Calculated properties

Calculations on MoHfO<sub>5</sub> (C2/m, No. 12) (-2.4% uniaxial strain along [100], other dimensions held) with DFT (PBEsol) yield an avg. NN distance r<sub>NN</sub> of 1.863 Å, a smallest first-neighbour distance of molybdenum of 1.779 Å and a d<sub>max</sub> from Mo to its first coordination shell of 1.949 Å.

With AM05, we obtain for Zn<sub>2</sub>Mn<sub>6</sub>BN (P4/mmm, No. 123) a density of electronic states g(E) within roughly 0.2 eV on either side of the Fermi level of 0.681 states/eV per atom, a spin polarization near E<sub>F</sub> of -33.72 % and a maximum atom-resolved spin moment of 2.491 Bohr magnetons.